Calculated properties

r2SCAN ΔSCF run on amorphous InGaZnO4 of low density (5.53 g/cm³), O atom (neighbours Ga at 1.87 Å (which has 4 O), Zn at 1.88 Å (4 O), Ga at 2.07 Å (5 O), Zn at 2.20 Å (4 O)), defect-free, quenched sample 2 (remark: not checked against measurements; a learned potential made the glass) finished: O 1s BE shift vs. mean O BE of the defect-free film = 0.49 eV
PBE0-D3(BJ)/SMD//B3LYP-D4 run on Si–O bond cleavage in Si(OH)3-OSi(OH)3 (SiO2 cluster model) by HF with HCl in aqueous solution, associative mechanism, 3 additional explicit waters, preformed etchant complex at 1 mol/L (remark: this method missed its lab check) finished: Gibbs free energy barrier at 25 °C (largest rise from the reactants or any preceding minimum) = 49.5 kJ mol⁻¹, common logarithm of the transition-state theory (TST) rate per bond per second with 1 molar pre-associated etchant at 25 °C = 4.1
r2SCAN with a full core hole run on amorphous In-Ga-Zn oxide (In:Ga:Zn = 10:1:1), O atom (neighbours In at 2.04 Å (which has 5 O), In at 2.07 Å (6 O), In at 2.14 Å (6 O), In at 2.45 Å (7 O)), defect-free, quenched sample 4, rearranged to a lower form, 1 eV broadening, energy scale calibrated to ZnO's measured peak (remark: not checked against measurements; a learned potential made the glass) finished: X-ray absorption cross-section σ at O K-edge peak 1 of 3 = 1.05 Mb, O K-edge absorption cross section at the 2nd of 3 peaks = 0.90 Mb, photoabsorption cross-section σ at the 3rd of 3 O K-edge peaks = 0.36 Mb
r2SCAN+rVV10 run on lone tungsten adatom on a pseudomorphic Pd monolayer film on Mo(110) (remark: this method missed its lab check on metal adatoms; the added element's arrangement is assumed; one such structure, met by chance) finished: adsorption energy referenced to the free atom, for the incorporated or reconstructed state = -6.634 eV
DFT (r2SCAN) run on O at the Σ3 (112)[1-10] symmetric tilt grain boundary in bcc W, most stable interstitial site, one solute atom per 0.74 nm² (remark: this method missed its lab check) finished: energy of the segregated solute minus that of the solute on an interstitial site in bulk W = -1.77 eV
r2SCAN+rVV10//rev-vdW-DF2 run on CH3C(CH2)NC(CH3)NC(CH3)CH3 on Ni-terminated delta-Ni2Si(100) (axes b < a < c) (remark: the same calculation in rev-vdW-DF2 missed its lab check on binding energies) finished: Gibbs free energy change on adsorption (harmonic) at 200 °C and 10 Pa = -1.69 eV, Gibbs free energy change on adsorption (harmonic) at 300 °C and 10 Pa = -1.35 eV, Gibbs free energy change on adsorption (harmonic) at 400 °C and 10 Pa = -1.01 eV
r2SCAN+rVV10 run on unsupported (011) nanosheet comprising 12 cationic layers of orthorhombic Pca21-ZrO2, polar c axis, 38 Å² surface cell with 3 H2O adsorbed per face and 1 H⁺ moved from the P+ face to the P− face (remark: not checked against measurements) finished: avg. H2O–cation bond length (H2O bound to 1 cation, negative polar face) = 2.43 angstrom, average net Bader charge of 1-fold cation-coordinated H2O at the negative polar surface = 0.00 e
r2SCAN ΔSCF on r2SCAN+rVV10 geometries run on clean (-111)-oriented monoclinic HfO2 surface, surface Hf atom (bonded to 6 O, and to F of the adsorbate; 1.2 Å below the adsorbate-free surface's top heavy atom) beside reacted hexafluoroacetylacetone (enol) (split into C5HF6O2 (on Hf) and H (on O)), adsorbed at a surface density of 0.76 × 10¹⁴ per cm² (remark: its lab check passed, but had no case like this; its calibration, in a metal, may not carry over; other products may be lower; less sure for a transition metal in a compound) finished: Hf 4f7/2 BE (vs. E_vac of the adsorbate-free surface, one-point calibration to experiment) = 21.84 eV